Simulation summary

At the r²SCAN+rVV10 level, Na4CdO3 (space group Cc) shows an atomic volume of 16 Å3/atom.